Calculated properties

* gas-phase dissociative electron attachment e⁻ + HNEt2 → CH3CH2NHCH2⁻ + CH3, parent molecule: diethylamine: ωB97M-V//ωB97X-D3(BJ) (remark: not checked against measurements) 0 K thermochemical threshold energy 3.83 eV
* CH$_{3}$C(O)NCH(ads) on Rh(111): r2SCAN+rVV10//rev-vdW-DF2 (remark: the same calculation in rev-vdW-DF2 missed its lab check; some starts fell apart, so it may be short-lived; the slab's lower magnetic state isn't used) ΔE$_{form}$ (ref. CH$_{4}$(g), NH$_{3}$(g), H$_{2}$O(g), H$_{2}$(g)) 3.36 eV
* breaking of the Sn-O bond in a cluster model of SnO$_{2}$, Sn(OH)$_{3}$-OSn(OH)$_{3}$, on reaction with F⁻ in the aqueous phase, 1 further explicit water, etchant at 1 mol/L, a path on which the metal first binds the new group: PBE0-D3(BJ)/SMD//B3LYP-D4 (remark: this method missed its lab check; in ωB97M-V/SMD it lies below a neighboring minimum, so is no barrier from that side; includes the metal's uptake of water; the metal may hold too few waters; with so few waters the separated reactants lie too high, so the etchant seems too reactive; forms with a further bridge, which can be much lower, were left out) Gibbs free energy difference ΔG at 25 °C of transition state 1 (Sn-F formation accompanied by H transfer) with respect to the sum of the isolated reactants -46.2 kJ/mol
* amorphous indium gallium zinc oxide with an atomic ratio of In:Ga:Zn = 3:1:1, In atom (bonded to 6 O; 3.91 Å from the defect) at interstitial H (charge -1; as H on metal; nearest metals In at 1.9 Å, In at 2.1 Å, In at 2.9 Å, In at 3.2 Å and In at 3.7 Å): r2SCAN (remark: not checked against measurements; a learned potential made the glass; usually not the lowest form at this charge; includes a lasting rearrangement of the glass; without the cell's charged background, about 0.2 eV higher per unit of positive charge; with the core hole its sign may differ) In 1s XPS binding energy shift (initial-state approximation) referenced to the mean of all In sites in the defect-free film -0.13 eV, initial-state indium 1s core-electron binding energy minus that of the same atom without the defect -0.42 eV
* AlCl3 on the bare Si(111) (2×2) adatom–rest-atom surface, intact molecule, surface coverage 0.65 nm^-2: RPA@PBEsol//r2SCAN+rVV10 (remark: not checked against measurements; counts from the monomer, though the vapour can be largely dimers) adsorption energy (negative if bound) -1.77 eV
* scission of the Si-N bond of Si(NH$_{2}$)$_{3}$-NHSiF$_{3}$ (a Si3N4 model cluster) by OH⁻ in aqueous solution, 3 additional explicit water molecules, 1 M etchant, associative mechanism: r2SCAN-D4/SMD//B3LYP-D4 (remark: this method missed its lab check; ωB97M-V's Si-N barriers are far below those from measured etch rates) effective activation Gibbs energy at 25 °C (maximum rise above the lowest preceding minimum, reactants included) 61.8 kJ/mol, log10 of the reaction rate per bond in 1/s from the Eyring equation at 25 °C with 1 M etchant 2.0
* breaking of the In-O bond in a cluster model of In$_{2}$O$_{3}$, In(OH)$_{2}$(H$_{2}$O)-OIn(OH)$_{2}$(H$_{2}$O), on reaction with HCl in the aqueous phase, pathway via initial coordination of the entering group to the metal, an alternative to the lowest one located, 3 additional explicit waters, preassembled etchant at 1 mol/L: ωB97M-V/SMD//B3LYP-D4 (remark: this method missed its lab check; the metal has fewer neighbors than in many solids, so may react far more easily than its film; the metal may hold too few waters; ωB97M-V's barriers on metals are below measured ones; forms with a further bridge, which can be much lower, were left out) effective activation Gibbs energy at 25 °C (maximum rise above the lowest preceding minimum, reactants included) 45.6 kJ/mol
* orthorhombic Hf$_{0.25}$Zr$_{0.75}$O$_{2}$ (space group Pbca, antipolar), stress-free, Zr$_{24}$Hf$_{8}$O$_{64}$ SQS supercell, one configuration: LDA calculated E$_{g}$ 3.9 eV
* AlN [F$\bar{4}$3m], Y_Al at the (111) intrinsic stacking fault, charge state 0: PBEsol on rescaled r2SCAN geometries (VASP) (remark: not checked against measurements) segregation energy at the site closest to the fault plane (negative = bound) -0.053 eV, segregation energy at the lowest-energy site near the fault (negative = bound) -0.129 eV
* 4H-SiC, $\mathrm{Mo_{i}}$ center, most favourable atomic arrangement for each defect charge: DD-r2SCAN (remark: not checked against measurements) minimum principal component of the elastic dipole tensor for q = 0 (positive = expansive) 8.2 eV, intermediate principal elastic dipole component, charge 0 (sign convention: positive = expansive) 27.6 eV, maximum eigenvalue of the elastic dipole tensor P$_{ij}$ for q = 0 (positive = expansive) 27.6 eV
* amorphous SiO$_{2}$ with 4.1×10¹⁴ OH/cm², reaction [C4H10O2Si]H* + RuO4 → [C4H10O2Si]ORuO2(OH)* at a full inhibitor layer of butyltrihydroxysilane (bound by Si(nBu)(OH)3 + H* → SiC4H11O2* + H2O; 2.8 per nm²), less one molecule per cell,, in-plane cell area 1.45 nm²: r2SCAN+rVV10 (remark: not checked against measurements; an unconfirmed saddle; one patch of a glass that a learned potential made; the slab has a lower form) transition-state level, with the zero of energy at the separated reactants 0.47 eV, energy barrier with respect to the adsorbed state 1.20 eV
* a-Si$_{3}$N$_{4}$ with 4.3 NH$_{2}$/nm² and 4.3 NH/nm², reaction Mo(CO)6 → Mo(CO)5* + CO at a full inhibitor layer of CF3COOH (bound by CF3COOH + NH2* → C2O2F3* + NH3; 3.4 per nm²), 1.16 nm² surface unit cell, gas-phase pressure of 10 Pa: transition-state theory on HSE06-D3(BJ)//r2SCAN+rVV10 (remark: not checked against measurements; from a constrained structure, not a true saddle; its edge-sharing tetrahedra may be unusually reactive; one patch of a glass that a learned potential made; the slab has a lower form; with estimated vibrations) log10[k(250 °C)/s⁻¹] for the adsorbed precursor state reacting -6.8
* amorphous HfO$_{2}$ with 6.7×10¹⁴ OH/cm², reaction O-H* + HfCp2Cl2 → O-Hf(C5H5)2Cl* + HCl (HfCp2Cl2 = dichlorobis(cyclopentadienyl)hafnium) at a full inhibitor layer of (dimethylamino)trimethylsilane (bound by SiMe3(NMe2) + H* → SiC3H9* + C2H7N; 2.5 per nm²), in-plane cell area 1.19 nm²: r2SCAN+rVV10 (remark: not checked against measurements; one patch of a glass that a learned potential made) transition-state level, with the zero of energy at the separated reactants 1.19 eV, energy barrier with respect to the adsorbed state 1.98 eV, E$_{TS}$(inhibited) − E$_{TS}$(uninhibited), each at its best site 1.75 eV, reaction energy from the separated reactants to the separated products 1.85 eV
* amorphous indium gallium zinc oxide with an atomic ratio of In:Ga:Zn = 3:1:2, O atom (bonded to 1 In, 1 Ga and 2 Zn at 1.89 to 2.34 Å), defect-free, melt-quenched sample 7: LAK on r2SCAN geometries (remark: such values missed their lab check; a learned potential made the glass; the sign means little, as η is near 1) ¹⁷O quadrupolar coupling constant C_Q 2.03 MHz
* an antiparallel bilayer of SnSe2 midway between AbC AcB and AbC BaC stacking, sites lettered from the bottom, anions in capitals, in an applied vertical field D/ε0, positive upward, atoms held fixed: rev-vdW-DF2 (remark: not checked against measurements) total energy minus that of the AbC AcB-stacked structure, both at 2 V/nm 26.25 meV per unit cell
* interstitially incorporated O$_{2}$ molecule in underdense amorphous InGaZnO$_{4}$ (density 5.53 g cm⁻³), vs. gas-phase O$_{2}$, Fermi level set to the CB edge: DD-PBE0 (remark: a learned potential made the glass; not checked against measurements, and a related check on crystals missed; without dispersion) standard deviation σ of ΔE$_{f}$(q = 0) over sites adjoining voids 0.33 eV, standard deviation σ of ΔE$_{f}$(q = -1) over sites adjoining voids 0.33 eV, standard deviation σ of ΔE$_{f}$(q = -2) over sites adjoining voids 0.42 eV
* gas-phase dissociative ionization e⁻ + tBuBr → tBu + Br⁺ + 2 e⁻, parent molecule: tert-butyl bromide: PBE0-D3(BJ)//ωB97X-D3(BJ) 0 K thermochemical threshold energy 14.59 eV
* the gas-phase reaction AsH2Ph → AsH + C6H6: transition-state theory on ωB97M(2)//PBE0-D3(BJ) (remark: not checked against measurements; the program warned about an electronic state; the products need a change of spin) base-10 logarithm of the high-pressure limiting rate constant (in s⁻¹) at 200 °C -7.9, base-10 logarithm of the high-pressure limiting rate constant (in s⁻¹) at 300 °C -4.1, base-10 logarithm of the high-pressure limiting rate constant (in s⁻¹) at 400 °C -1.5
* the aqueous conversion of [RuO2(H2O)4]²⁺ (octahedral, triplet) to [RuO(OH)2(H2O)3]²⁺ (octahedral, singlet), balanced by liquid water: LC-ωPBE-D3(BJ)/SMD//B3LYP-D4 with no outer waters (remark: not checked against measurements) standard Gibbs energy difference (products − reactants) at 25 °C 30.6 kJ/mol
* amorphous-phase Ta$_{2}$O$_{5}$, one H2 molecule, at the transition state in the bottleneck of one simulation cell, within a ring of 5 Ta and 5 O, centered 1.69 Å from the nearest atom of the unperturbed glass, shortest contact H···O 1.92 Å: r2SCAN+rVV10 (remark: a learned potential made the glass) overall charge on the molecule by Bader partitioning 0.01 e, intramolecular bond length 0.743 Å, maximum displacement magnitude among the glass matrix atoms 0.46 Å, glass-network distortion energy ΔE$_{dist}$ 0.58 eV
* non-crystalline HfO$_{2}$ layer over a non-crystalline SiO$_{2}$ underlayer, O atom (bonded to 3 Hf at 2.00 to 2.20 Å; 3.5 Å from the defect's centre; 4.3 Å into the amorphous HfO2 from the interface) at interstitial H (charge -1; 3.0 Å into the amorphous HfO2 from the interface) in a stack: PBEsol ΔSCF on HSE06 geometries (remark: atoms' shifts narrowly missed their lab check; one small model of the interface) O 1s chemical shift relative to the same atom in the absence of the defect -0.13 eV, contribution of initial-state effects to the oxygen 1s XPS shift compared with the same atom without the defect -0.13 eV, final-state contribution to the O 1s core-level shift relative to the same atom without the defect 0.00 eV
* bare W(110) versus amorphous SiO2 with 4.1 OH per nm², initial uptake of Hf(NO3)4 after the inhibitor (dimethylamino)trimethylsilane (100 Pa; a full layer wherever it stays), precursor at 10 Pa: transition-state theory on optB88-vdW//r2SCAN+rVV10 (no better than guessing on published processes) (remark: r2SCAN+rVV10 missed its lab check on sticking probabilities; first steps on ideal surfaces, not a film's selectivity; one patch of a glass that a learned potential made; the slab has a lower form; this approach missed its lab check on selectivity; uptake on SiO2 may be too high; uptake on W(110) may be too high) log10 of the uptake rate ratio of W(110) to SiO$_{2}$ at 150 °C 19.8, log10 of the uptake rate ratio of W(110) to SiO$_{2}$ at 250 °C 17.2
* PtAl [P2$_{1}$3], V_Pt-V_Al divacancy: RPBE (remark: the same calculation in r2SCAN missed its lab check on diffusion in compounds) effective defect formation energy in the stoichiometric compound at 300 °C 2.59 eV
* gaseous WO(OMe), name: methoxooxotungsten: r2SCAN-D4//ωB97X-D3(BJ) (remark: the doublet is spin-contaminated, so the true gap may differ much) change in electronic energy from quartet to doublet 0.26 eV
* the gas-phase reaction CoCl2(NH2Me) → CoCl2 + MeNH2: PBE0-D3(BJ) (remark: this method missed its lab check) enthalpy of bond dissociation at 298 K 117.4 kJ/mol, ΔS(298 K, 1 bar) for the reaction 125 J/(mol K)
* isolated neutral Cu–Hg atom pair, ΔE = E$_{pair}$ − ΣE_atom, lowest electronic state identified: scalar-relativistic MP2 (remark: not checked against measurements) E$_{int}$ at R = 1.4 Å 31.36 eV, E$_{int}$ at R = 1.5 Å 19.81 eV, E$_{int}$ at R = 1.6 Å 12.34 eV, E$_{int}$ at R = 1.8 Å 4.439 eV, E$_{int}$ at R = 2 Å 1.247 eV, E$_{int}$ at R = 2.2 Å 0.062 eV
* polar orthorhombic Hf$_{0.5}$Zr$_{0.5}$O$_{2}$(111) thin film (space group Pca2_1) with rhodium (111) top and bottom electrodes shorted together, 4 cation planes thick, ordered alloy, fcc Rh strained to fit the film, abrupt single-domain model, polarization counted from cubic fluorite, at the interface that the polarization points toward: r2SCAN+rVV10 (remark: not checked against measurements) areal density of Hf(film)–Rh(electrode) contacts 13.3 per nm², d$_{min}$(Hf_film–Rh_electrode) 2.91 Å, mean contact distance d(Hf_film–Rh_electrode) 3.24 Å
* bare (110)-oriented tungsten surface, Cl atom (bonded to 3 W of the surface; one of 3 alike) of reacted Si2Cl6 (split into ClSi (on W), Cl2Si (on W) and 3 × Cl (on W)), θ = 0.88 nm⁻²: r2SCAN ΔSCF on r2SCAN+rVV10 geometries (remark: not checked against measurements; other products may be lower) ΔBE(Cl 2p3/2) vs. Cl bonded to Si in Si$_{2}$Cl$_{6}$(g) (adsorbate-free surface work function Φ added) -1.94 eV, Cl 2p3/2 binding-energy shift excluding final-state relaxation, relative to Cl bound to Si in gaseous Si$_{2}$Cl$_{6}$ and aligned to the vacuum level by adding the adsorbate-free work function 1.13 eV, final-state effect on the Cl 2p3/2 core-electron binding energy shift from Cl bonded to Si in gaseous Si$_{2}$Cl$_{6}$, with energy scales aligned by adding the adsorbate-free surface's work function -3.07 eV
* [InI(H$_{2}$O)$_{5}$]²⁺ complex in water, octahedral, S = 0: ωB97M-V/SMD//B3LYP-D4 with 12 explicit outer waters total IAO charge on the outer water molecules 0.80 e
* individual Ir ad-atom on Ir(111) whose topmost layer has one in four atoms replaced by Zr: transition-state theory on r2SCAN+rVV10 (remark: not checked against measurements; functionals disagree on its spin; the added element's arrangement is assumed; the prefactor is assumed, and may be tenfold off) exchange frequency per pathway with a surface atom at 25 °C 1.7e-09 s⁻¹, exchange frequency per pathway with a surface atom at 100 °C 2.7e-05 s⁻¹, exchange frequency per pathway with a surface atom at 250 °C 1.8 s⁻¹, exchange frequency per pathway with a surface atom at 400 °C 810 s⁻¹
* non-crystalline Al$_{2}$O$_{3}$ layer over a non-crystalline In$_{3}$GaZn$_{2}$O$_{8}$ underlayer, O vacancy with added 2 H (charge +3; spin moment 1 μB; 1.9 Å into the amorphous In3GaZn2O8 from the interface; nearest its centre are O at 1.1 Å, H at 1.2 Å and H at 1.3 Å) in a stack: PBEsol on HSE06 geometries (remark: atoms' shifts narrowly missed their lab check; one small model of the interface; includes a wider rearrangement of the stack; the passivant doesn't stay bonded at the defect) defect-induced initial-state ΔE$_{B}$(O 1s) for one atom at a distance of 1.1 Å from the defect center 1.40 eV, defect-induced initial-state ΔE$_{B}$(O 1s) for one atom at a distance of 2.0 Å from the defect center 1.68 eV, defect-induced initial-state ΔE$_{B}$(Zn 2p) for one atom at a distance of 2.3 Å from the defect center 0.90 eV, defect-induced initial-state ΔE$_{B}$(In 3d) for one atom at a distance of 2.6 Å from the defect center 0.85 eV, defect-induced initial-state ΔE$_{B}$(O 1s) for one atom at a distance of 2.6 Å from the defect center 0.53 eV, defect-induced initial-state ΔE$_{B}$(O 1s) for one atom at a distance of 2.7 Å from the defect center 0.97 eV
* CH$_{3}$NC(CH$_{3}$)NCH$_{2}$ adsorbed on δ-Ni$_{2}$Si(100) (b < a < c setting) with Ni termination: optB88-vdW//rev-vdW-DF2 (remark: the same calculation in rev-vdW-DF2 missed its lab check on binding energies) harmonic Gibbs free energy of adsorption at 10 Pa and 200 °C -1.27 eV, harmonic Gibbs free energy of adsorption at 10 Pa and 300 °C -0.98 eV, harmonic Gibbs free energy of adsorption at 10 Pa and 400 °C -0.69 eV